Calculated properties

Sc3Zr5N8 in #166, arsenic on the nitrogen site (As_N) (next to 3 Sc and 3 Zr), 1 in every 16 substituted / HSE06 / DOS within ~0.4 eV of EF 0.222 states/eV per atom